| crystal | space group | case | theory | remark | result |
|---|---|---|---|---|---|
| LaSc₂O₄ | Cmcm | neutral O-site vacancy | r2SCAN | - | ΔM_tot per vacancy 0.00 Bohr magnetons |
| BaIr2B2 | I4/mmm | - | r2SCAN+rVV10 | - | elastic shear modulus 70 GPa; modulus of elasticity 173 GPa |
| LaPd₁₅Bi₄ | P4/mmm | - | r2SCAN | - | D_calc 12.19 g cm⁻³; energy relative to the most stable decomposition products 33 meV atom⁻¹; cohesive energy (E_coh) 4.06 eV/atom; density of states at the Fermi energy 0.53 per eV per atom |
| PbSn₂I₆ | P3̄1m | Tl at the Pb position | the study of a defect (r2SCAN+rVV10, along one configuration coordinate) | relaxed again to a c axis 8% shorter than its try's | defect luminescence FWHM at 300 K 0.38 eV; Huang-Rhys factor of the defect 38.8 |
| GeMoO₅ | P4/n | - | HSE06 | - | theoretical Eg (direct) 4.21 eV |
| Hf₅Ta₂TlPbB₁₀ | P3m1 | - | r2SCAN | - | bulk modulus K 147 GPa |
| Cu4Ga | I4/m | - | r2SCAN | - | D_calc 8.98 g cm⁻³; energy relative to the most stable decomposition products 6 meV atom⁻¹; cohesive energy (E_coh) 3.76 eV/atom; density of states at the Fermi energy 0.29 per eV per atom |
| TlSr₂MoReTcO₁₂ | C2/c | - | r2SCAN | - | modulus of elasticity 58 GPa |
| SrPH | P2₁/m | - | HSEsol | - | magnetic moment 0.00 μB per atom |
| HfNiB₂ | Cmcm | - | r2SCAN | - | magnetic moment 0.00 μB per atom |
| RbY₂₁Ni₁₄Si₁₄Cl₁₄ | P3̄ | - | r2SCAN+rVV10 | - | elastic shear modulus 16 GPa; modulus of elasticity 41 GPa |
| Mn16O48ICl15 | Pm | - | HSE06+D3 | - | magnetic moment 0.00 μB per atom |
| Hf5Sn7O24 | P2 | - | r2SCAN+rVV10 | - | atomic volume 11.9 A^3/atom |
| Mn2SiN3 | Cmc21 | - | r2SCAN | - | D_calc 4.64 g cm⁻³; energy relative to the most stable decomposition products 86 meV atom⁻¹; cohesive energy (E_coh) 5.06 eV/atom; density of states at the Fermi energy 0.12 per eV per atom |
| LiCuZnTe₂ | P4̄m2 | no spin | HSE06 | - | theoretical Eg (direct) 0.88 eV; D_calc 5.35 g cm⁻³ |
| Ba₈Ta₁₆PoO₂₄(PO₃)(PO₄)₁₅ | R3 | - | HSE06 | - | theoretical bandgap 2.65 eV |